DFT results

Ag4AlF7 [C2/m] by r2SCAN meta-GGA (remark: has imaginary modes) => most negative vibrational frequency of the lattice -24 cm⁻¹, maximum phonon frequency 684 cm⁻¹, highest zone-centre LO frequency 684 cm⁻¹